Computed values

| crystal | space group | method | D_calc [g/cc] | decomposition energy (negative if stable) [meV/atom] |
|---|---|---|---|---|
| triclinic RhHf7(P2O7)8 | P1 | r2SCAN0 | 4.02 | 13 |